DFT results

NbV2 (space group Fd-3m) by SevenNet-0 (machine-learned potential) => longitudinal acoustic velocity (polycrystalline average) 5.946 km/s, vt (polycrystal) 2.459 km/s, Debye temperature derived from elastic moduli 334.9 K
AgAuIn2S4 (space group I-4) by HSE06 (remark: without LO-TO splitting) => top zone-centre optical mode 327 1/cm
SrLaZn2Ga2 (space group P-3m1) by PBEsol => formation energy per atom -0.47 eV/atom
TiMnIrSn (space group F-43m) by PET-OMat-S (machine-learned potential) => volume 15.1 Å3/atom